rev-vdW-DF2 gives the band of the antisymmetric N-C stretch of CH3 bonded to N (mixed with the rock of CH3 bonded to C; rock of CH3 bonded to N; one mode per cell) at the reacting site after the step O-H* + Mo(NtBu)2(NMe2)2 → O-Mo(NtBu)2(NMe2)* + HNMe2 on α-cristobalite SiO2(101) with 4.9 single silanols per nm² (1.6 nm² cell) (remark: such values missed their lab check in r2SCAN+rVV10; the product may have lower forms) a vibrational frequency in the harmonic approximation of 1150 cm^-1. r²SCAN+rVV10 gives the band of the Si-H stretch of SiH3 bonded to Si (the higher in wavenumber of 2 such; one mode per cell) at the reacting site after the step Si2H6(g) → Si2H5* + H* (at the two atoms of one dimer (bare Si and bare C)) on clean (2 × 1) Si(001) surface (2.4 nm² supercell) (remark: the product may have lower forms) a vibrational frequency in the harmonic approximation of 2195 cm^-1, an anharmonic wavenumber ν̃_anh (Morse approximation) of 2116 cm^-1 and a harmonic vibrational frequency upon H-to-D isotopic substitution of 1572 cm^-1. r2SCAN gives a carbon–titanium defect pair (C_Si–Ti_Si) in beta-N₄Si₃ (space group No. 176) (charge +1, C1 symmetry, local vibrational mode: the 2nd highest of 2) a vibrational frequency in the harmonic approximation of 1267 cm^-1 and a harmonic frequency with ¹³C substituted for ¹²C at the defect C atom of 1237 cm^-1.